DFT results

SrCaLaFe3O9 (space group P3m1) by BEEF-vdW -> magnetic moment per atom 0.67 μB/atom
PuCl3 (space group P63/m), (0001) surface, 4.2 Å film by LDA+U+SOC (remark: doubtful: it includes the strain energy of another functional's geometry) -> surface formation energy 0.29 J/m²
ScIn2N3 (space group P-3m1) by SCAN+rVV10 -> theoretical E_gap 1.55 eV
CoAgCu3 (space group #107), neutral antisite Ag on the Co sublattice, 25-atom supercell by r2SCAN -> mean outward relaxation of the nearest neighbours around the defect 0.059 Å, maximum host-atom displacement Δr_max 0.065 Å